DFT results

Formula; Case; Method; Remark; Result
clean Co(0001) single-crystal surface; ordered monolayer of the carboxylic acid C13H23F3O2 (R-COOH → RCOO* + ½ H2, R = 12,12,12-trifluorododecyl); BEEF-vdW on rev-vdW-DF2 geometries; this kind of calculation missed its lab check; surface coverage that minimizes the energy per molecule (out of 3.17, 3.81 and 4.76) 3.81 molecules/nm²
clean Al(111) single-crystal surface; ordered monolayer of the amine C10H6F17N (R-NH2 → RNH2*, R = 1H,1H,2H,2H-perfluorodecyl); BEEF-vdW on rev-vdW-DF2 geometries; this kind of calculation missed its lab check; surface coverage that minimizes the energy per molecule (out of 2.42, 2.9 and 3.63) 3.63 molecules/nm²